First-principles data

Formula	Symmetry	Case	Functional	Remark	Result	lab value
HfZrS3Te	P-3m1	Cl replacing S (site 3 of 3), 1 in 18	r2SCAN+D3(BJ)	-	electronic density of states near the Fermi level (within about 0.4 eV) 0.274 states/eV per atom	-
CrSb3S8	R-3m	neutral F interstitial, 24-atom cell, from the pure elements	rVV10	-	defect formation energy -1.35 eV	-
Zr2NbSe6	-	Te replacing Se (next to 1 Nb and 2 Zr) in a sheet, 1 in 18	DFT (r2SCAN)	-	work function Φ 5.13 eV	-
(100)-oriented Ti2TaW2Mo4 surface	C2/m	6.4 Å film	DFT (LDA)	-	electronic density of states near the Fermi level (within about 0.2 eV) 1.042 states/eV per atom	-
La2Ni2Sn	P4/mbm	-	r2SCAN-L	doubtful: it includes the strain energy of another functional's geometry	formation energy per atom -0.54 eV per atom	-
(11-20)-oriented LaInAl surface	P-6m2	9.5 Å film	DFT (PBEsol)	-	electronic density of states near the Fermi level (within about 0.2 eV) 0.857 states/eV per atom	-
(110)-oriented YbBr2 surface	Pbcn	10.1 Å film	DFT (PBEsol)	-	E_vac − E_VBM 3.56 eV	-
Ba3Ca3AsP5	R3	-	MACE-MPA-0 (machine-learned potential)	-	aggregate shear-wave velocity VS 2.694 km/s; elastic Debye temperature θD 289.6 K	-
(110)-oriented Ca2AgIn surface	Fm-3m	7.9 Å film	HISS	-	calculated E_gap 0.00 eV	-
(100)-oriented SmRuGe surface	P4/nmm	8.5 Å film	DFT (PBEsol)	-	surface energy per unit area 1.39 J/m^2	-
Ga2S2Te	R-3m	sheet, 1 layer	r2SCAN+D3(BJ)	-	work function Φ 5.41 eV	-
Y3PtGa3	P-1	Zn replacing Ga (next to 1 Ga and 3 Pt), 1 in 12	r2SCAN+SOC	-	electronic density of states near the Fermi level (within about 0.4 eV) 0.598 states/eV per atom	-
Mg3In2SnO8	Cm	neutral O vacancy (site 2 of 8), 28-atom cell, from the pure elements	DFT (r2SCAN)	-	defect formation energy 4.80 eV	-
Mg2SiGeO6	P1	neutral Mg vacancy (6-fold site), 30-atom cell, from the pure elements	DFT (r2SCAN)	-	defect formation energy 5.84 eV	-
(110)-oriented Cs2KIrF6 surface	Fm-3m	6.4 Å film	BLYP	-	surface energy per unit area 0.36 J/m^2	-
(11-20)-oriented TiV2NiSi2 surface	R-3m	3.7 Å film	DFT (r2SCAN)	-	electronic density of states near the Fermi level (within about 0.2 eV) 1.093 states/eV per atom	-
SnSi9	I-4	neutral Si interstitial, 30-atom cell, Sn-rich	TPSS	doubtful: it includes the strain energy of another functional's geometry	defect formation energy 3.53 eV	-
(010)-oriented Ni2Si surface	Pmmn	9.4 Å film	HSEsol	-	electronic density of states near the Fermi level (within about 0.2 eV) 0.369 states/eV per atom	-
Fe6CoGe	P4/mmm	neutral Fe on the Ge site, 32-atom cell	DFT (r2SCAN)	-	electronic density of states near the Fermi level (within about 0.4 eV) 0.466 states/eV per atom; spin polarisation near the Fermi level -31.04 %; cell spin magnetic moment 73.62 Bohr magnetons; maximum spin magnetic moment on a single atom 2.879 Bohr magnetons	-
YSc3In2N6	P-3m1	neutral N vacancy (next to 3 In and 3 Sc), 36-atom cell	hybrid DFT (HSE06)	-	calculated max. energy gap near EF 1.279 eV; calculated HOMO-LUMO gap 0.000 eV	-
chalcopyrite ZnSnAs2	I-42d	Au replacing Sn, 10% Au	hybrid DFT (HSE06)	doubtful: the moment doesn't fit the electron count, so bands are partly filled on this k-mesh	calculated max. energy gap near EF 0.285 eV; calculated HOMO-LUMO gap 0.000 eV; cell spin magnetic moment 0.750 Bohr magnetons; maximum spin magnetic moment on a single atom 0.109 Bohr magnetons	undoped ZnSnAs2 (chalcopyrite, I-42d): band gap = 0.73 eV (at Γ)
(110)-oriented Ti4WCo3 surface	P4/mmm	6.4 Å film	DFT (PBEsol)	-	surface energy per unit area 2.38 J/m^2	-
Ba2Pt3Ga	Pmm2	neutral Ba vacancy (next to 4 Ga and 8 Pt), 24-atom cell, from the pure elements	r2SCAN+SOC	doubtful: it includes the strain energy of another functional's geometry	defect formation energy 3.82 eV	-
Zr3N	R-3c	(11-20) surface, 14.0 Å film	MACE-MPA-0 (machine-learned potential)	-	surface energy per unit area 2.00 J/m^2	-